Task: estimate the DFT (r2SCAN) result for Cu10Ge3 (C2/m).
Answer: net spin moment 0.0 μB/atom

Task: estimate the DFT (r2SCAN) result for W₄ReSi₁₀ (Immm).
Answer: net spin moment 0.0 μB/atom

Q: What does vdW-DF-cx give for LiSmSi (P4/nmm) (remark: 4f moments left out)?
A: The net spin moment is 0.0 μB/atom.

Task: estimate the DFT (r2SCAN) result for KLaMgTeO6 (I-4).
Answer: net spin moment 0.0 μB/atom

Q: What does DFT (r2SCAN) give for Pd6Sn5 (C2/c)?
A: The net spin moment is 0.0 μB/atom.

Task: estimate the r2SCAN+rVV10 result for InAl₂Sb₃ (C222).
Answer: net spin moment 0.0 μB/atom

Q: What does DFT (r2SCAN) give for CaTh₃C₂ (I4/mmm)?
A: The net spin moment is 0.0 μB/atom.

Q: What does DFT (r2SCAN) give for manganese(II) pyroarsenate (Mn₂As₂O₇) (C2/c)?
A: The net spin moment is 0.0 μB/atom.

Task: estimate the r2SCAN+rVV10 result for ordered InAs₀.₂₅P₀.₇₅ (P4̄3m).
Answer: net spin moment 0.0 μB/atom

Task: estimate the DFT (r2SCAN) result for NiCo2Te6 (C2/m) (remark: the magnetic order is undecided).
Answer: net spin moment 0.1 μB/atom

Task: estimate the r2SCANh result for Ga₃₂As₇P₂₄N (P4̄3m).
Answer: net spin moment 0.0 μB/atom

Task: estimate the DFT (r2SCAN) result for WFe39Co2Si12As4 (Cmm2) (remark: the magnetic order is undecided).
Answer: net spin moment 1.6 μB/atom